DFT results

Compound  Symmetry  Method  Computed offset of the absorption onset above the band gap [eV]  Direct absorption onset at α = 10 μm⁻¹ [eV]  Optical absorption coefficient for vertical transitions at a wavelength of 589 nm [per μm]  Ideal PCE at 0.5 μm absorber thickness (direct transitions only) [%]
Zn3Ni4Sb2O12  C2/c, #15  r2SCAN+U shifted to the HSE06 gap  1.20  4.56  0.00  3.2